When VS2 (space group P63mc) is calculated with rVV10+SOC, the electronic density of states near the Fermi level (within about 0.2 eV) is 0.577 states/eV per atom, the largest on-site spin moment is 0.548 Bohr magnetons and the maximum absolute local orbital moment is 0.007 Bohr magnetons.

We ran r²SCAN on Ti2CO (space group P4/mmm, tetragonal) and found that its lowest zone-center optical phonon frequency (negative if imaginary) is 246.9 1/cm.

When Mg2AsP7 (space group P1, triclinic) is calculated with GGA-PBEsol, the theoretical VBM–CBM gap is 0.25 eV.

When NaTaN2 (space group R-3m) (at 10 GPa) is calculated with r²SCAN, the a-axis length is 3.082 Å, the unit cell dimension c is 16.29 Å, the mass density is 8.622 g/cm^3, the average nearest-neighbor distance is 2.168 Å, the minimum first-shell coordination distance d_min of Ta is 2.088 Å and the largest Ta–ligand distance in the first coordination shell is 2.088 Å. In experiments on NaTaN2 (R-3m) at ambient pressure, a = 3.139, c = 16.925 Å.